Q: What does PET-OMat-S (machine-learned potential) give for Cu₂V (No. 71)?
A: The volume is 12.2 Å³/atom.